Simulation summary

compound	space group	system	theory	remark	E_vac − E_CBM [eV]
ordered AlTe0.5S0.5	-	two-dimensional (2D) nanosheet	r2SCAN	doubtful	3.71
AlBN2	Cm	(010) surface, 5.4 Å film	optB88-vdW	-	3.29